DFT results

compound	symmetry	theory	N(E) within ~0.4 eV of EF [states/eV per atom]
ordered Hf0.25Zr0.75N	Pm-3m	LDA	0.326
Sn	P6_3/mmc	PBEsol	0.099